r2SCAN gives B at an W site in a-Ru46W28N26 (mean over sites) (remark: not checked against measurements; a learned potential made the glass; only 1 site gave a value; sites were chosen for an easy hop of the host's atom) an Em into a neighbouring V_W of 2.07 eV.
r2SCAN gives Sb at an W site in a-W2C (mean over sites) (remark: not checked against measurements; a learned potential made the glass; only 1 site gave a value; sites were chosen for an easy hop of the host's atom) an Em into a neighbouring V_W of 0.86 eV and a ΔEa vs W self-diffusion, vacancy hop (barrier difference − binding) of 0.53 eV.